First-principles data

formula	system	functional	remark	result
otherwise clean Ge(001)-2×1	reaction H* + H* → H2(g) (recombinative desorption) at the two atoms of one dimer (Ge-H and Si-H), 2.56 nm² cell	transition-state theory on r2SCAN+rVV10	this method missed its lab check on barriers; a higher saddle may lie on the way; other bonds change too; the surface rearranged as it relaxed	log₁₀ of the first-order rate constant for barrier crossing at 300 °C, in s⁻¹ -3.5; log₁₀ of the first-order rate constant for barrier crossing at 400 °C, in s⁻¹ -0.9; log₁₀ of the first-order rate constant for barrier crossing at 500 °C, in s⁻¹ 1.0
Rh(CH2CHCH2)_ads → Rh_ads + CH2CHCH2_ads on rhodium (111)	-	rev-vdW-DF2	this method puts whole depositions too far uphill	ΔE of reaction with adsorbates at infinite separation 0.16 eV
the gas-phase reaction SnH3(nPr) → SnH4 + propene	-	PBE0-D3(BJ)	not checked against measurements	single-step barrier height in enthalpy at 298 K 320.2 kJ/mol; entropy of activation at 298 K and 1 bar (one step) -1 J/(mol K)
gaseous [InH2I]2	-	PBE0-D3(BJ)	-	dipole moment 0.43 D; HOMO energy level -7.66 eV; calculated frontier orbital energy gap 6.25 eV; ZPE 70.1 kJ/mol; standard entropy S° at 298 K 428 J/(mol K); strongest infrared absorption peak, harmonic wavenumber 549 cm^-1